Calculated properties

With HSE06 hybrid DFT, we obtain for Oᵢ⁰ in ordered Sc₀.₂In₀.₄Ga₀.₄N (space group R3m) (30-atom cell, μi = μi(pure element)) (remark: doubtful: it includes the strain energy of another functional's geometry) a formation energy of 0.34 eV.
With PET-OMat-S (machine-learned potential), we obtain for V_Os⁰ in C15 ThOs₂ (supercell size: 24 atoms, chemical potential limit: Os-rich) a formation energy of 1.59 eV.
Calculations on a neutral Se-on-S antisite (next to 1 Ta and 2 W) in TaW3S4Se4 (space group Pmm2) (24-atom cell, from the pure elements) with DFT-LDA (remark: doubtful: it includes the strain energy of another functional's geometry) yield a formation energy of 0.59 eV.
Calculations on V_Cl⁰ (8-fold site) in Y₂NCl₃ (space group Pbcn) (24-atom cell, μi = μi(pure element)) with DFT-LDA (remark: doubtful: it includes the strain energy of another functional's geometry) yield a formation energy of 4.70 eV.
With MS-B86bl, we obtain for Pt_Pd⁰ in Fe₁₂PtPd₃ (space group Im3̄m) (32-atom cell, μi = μi(pure element)) (remark: doubtful: it includes the strain energy of another functional's geometry) a formation energy of -0.59 eV.
Calculations on V_Se⁰ (site 1 of 4) in ordered Cd₀.₂Zn₀.₈Se₀.₈Te₀.₂ (space group Cm) (30-atom cell, μi = μi(pure element)) with SCAN+rVV10 (remark: doubtful: it includes the strain energy of another functional's geometry) yield a formation energy of 3.32 eV.
Calculations on Zn_Si⁰ in Ag₂ZnSiTe₄ (space group I4̄2m) (32-atom cell, μi = μi(pure element)) with HSE06 hybrid DFT (remark: doubtful: it includes the strain energy of another functional's geometry) yield a formation energy of 0.19 eV.
Calculations on Vac_V⁰ in Mg₂V₂O₇ (space group C2/c) (44-atom cell, μi = μi(pure element)) with DFT (PBEsol) (remark: doubtful: the cell isn't fully relaxed) yield a formation energy of 11.52 eV.
With DFT (PBEsol), we obtain for V_B⁰ (3-fold site) in MoMn₂B₄ (space group Immm) (35-atom cell, μi = μi(pure element)) a formation energy of 0.83 eV.
With DFT (PBEsol), we obtain for a neutral O interstitial in MnPd14Ag (space group P4/mmm) (32-atom cell, from the pure elements) a formation energy of 0.83 eV.
With SevenNet-0 (machine-learned potential), we obtain for Ga_Al⁰ in MgGaAlSe₃Te (space group P1) (35-atom cell, μi = μi(pure element)) a formation energy of 0.65 eV.
Calculations on V_Ge⁰ (site 1 of 3) in ordered Si₀.₅Ge₀.₅ (space group P6₃mc) (supercell size: 36 atoms, chemical potential limit: Ge-rich) with DFT (PBEsol) (remark: doubtful) yield a formation energy of 2.97 eV.
With DFT-LDA, we obtain for V_Al⁰ (next to 2 As and 2 Sb) in ordered In₀.₅Al₀.₅As₀.₃₇₅Sb₀.₆₂₅ (space group Fmm2) (32-atom cell, μi = μi(pure element)) (remark: doubtful: it includes the strain energy of another functional's geometry) a formation energy of 2.97 eV.
With GAM, we obtain for V_Ta⁰ (site 2 of 2) in ordered TaW₀.₅Mo₀.₅N₂ (space group P3m1) (32-atom cell, μi = μi(pure element)) (remark: doubtful: it includes the strain energy of another functional's geometry) a formation energy of -0.03 eV.
Calculations on V_Au⁰ (4-fold site) in Ba₂Au₃Sn₄Ge (space group P4̄m2) (30-atom cell, μi = μi(pure element)) with SevenNet-0 (machine-learned potential) yield a formation energy of 0.69 eV.
Calculations on V_Au⁰ (next to 6 Ag and 6 Au) in Au₂Ag (space group I4₁/amd) (supercell size: 24 atoms, chemical potential limit: Ag-rich) with DFT (PBEsol) yield a formation energy of 0.87 eV.